Task: estimate the HSE12 result for PtZn3 (I4/mmm).
Answer: bulk modulus 139 GPa

Task: estimate the DFT-PBEsol result for Pt5Si3 (Pbam).
Answer: bulk modulus 203 GPa

Task: estimate the PET-OMat-S (machine-learned potential) result for Cr4SiN3 (P63/mmc) (remark: not the ground state).
Answer: bulk modulus 223 GPa

Task: estimate the PET-OMat-S (machine-learned potential) result for TiCo2B4 (Immm).
Answer: bulk modulus 269 GPa